compound  system  functional  remark  result
thermal ALD of MoSi2 on Si-terminated hexagonal MoSi2(10-11) from MoCl5, then Si2Cl6, then H2  doses: 10 Pa for 2 s then 100 Pa for 10 s then 100 Pa for 10 s, with 5 s purges  a mean-field microkinetic model on r2SCAN+rVV10//rev-vdW-DF2 (worse than guessing on published processes)  this model missed its lab check; some by-products' volatility is assumed; saturation is unsure, as dense layers rebuild the surface; no growth of MoSi2, with solid MoCl2 favoured; that may be false, as this functional puts deposition too far uphill  net growth per cycle of molybdenum at a deposition temperature of 100 °C 0.00 atoms/nm²; net growth per cycle of silicon at a deposition temperature of 100 °C -0.0084 atoms/nm²; net growth per cycle of molybdenum at a deposition temperature of 200 °C 0.00 atoms/nm²; net growth per cycle of silicon at a deposition temperature of 200 °C 0.00 atoms/nm²
thermal ALD cycle MoO2Br2 / purge / NH3 / purge for Mo on Mo(111)  doses: 10 Pa for 2 s then 100 Pa for 10 s, with 5 s purges  a mean-field microkinetic model on rev-vdW-DF2 (worse than guessing on published processes)  this model missed its lab check; a real surface may go on oxidising; saturation is unsure, as dense layers rebuild the surface; no growth of Mo, with solid MoO2 favoured; that may be false, as this functional puts deposition too far uphill  net growth per cycle of molybdenum at a deposition temperature of 300 °C 0.00 atoms/nm²; net growth per cycle of molybdenum at a deposition temperature of 400 °C 0.050 atoms/nm²